Computed values

Formula & Case & Theory & Remark & Result \\
\hline
bare Si(100) slab with p(2×2) dimer buckling & surface Si atom (bonded to 3 Si, and to O of the adsorbate; 0.4 Å below the adsorbate-free surface's top heavy atom) beside intact adsorbed SiMe3(OMe), adsorbed at an areal density of 0.85/nm² & r2SCAN ΔSCF on r2SCAN+rVV10 geometries & its lab check passed, but had no case like this; at best metastable, as a reacted form is lower & BE(Si 2p3/2) relative to E_vac of the surface prior to adsorption (single-line experimental calibration) 105.26 eV; XPS chemical shift of Si 2p3/2 from the substrate component 1.02 eV; initial-state term of ΔE_B(Si 2p3/2) relative to the substrate line 0.89 eV; screening component of the substrate-referenced silicon 2p3/2 binding-energy shift 0.13 eV \\
dried non-crystalline SiO2 with strained, surface-exposed Si and free OH at an areal density of 1.4 nm⁻² & surface Si atom (bonded to 3 O, and to O of the adsorbate; 1.5 Å below the adsorbate-free surface's top heavy atom) beside reacted HCOOH (split into CHO2 (on Si) and H (on O)), adsorbed at an areal density of 0.69/nm² & HSE06 ΔSCF on r2SCAN+rVV10 geometries & its lab check passed, but had no case like this; one small patch, and a learned potential made the glass; the surface is metastable, as it has a lower form; other products may be lower & BE(Si 2p3/2) relative to E_vac of the surface prior to adsorption (single-line experimental calibration) 109.40 eV; XPS chemical shift of Si 2p3/2 from the substrate component 0.55 eV \\